Simulation summary

| compound | symmetry | theory | calculated energy band gap [eV] |
|---|---|---|---|
| CsCuSe | P63/mmc | HSE | 1.5 |